SrGe$_2$S$_3$ in P-3m1 by DFT-PBEsol (remark: without LO-TO splitting) → highest zone-center phonon 272 cm-1
Si2GeSn in Cm by DFT-r2SCAN → volume 25.0 Å³/atom
ZnAg$_2$SiO$_4$ in Pc, +1% uniaxial strain parallel to [001] by DFT-PBEsol → energy relative to the unstrained cell 0.189 meV/atom, uniaxial stress, positive in tension 0.480 GPa
TiAs (titanium arsenide) in P6$_3$/mmc by DFT-r2SCAN → density of states within about 0.2 eV of the Fermi level 0.460 states/eV per atom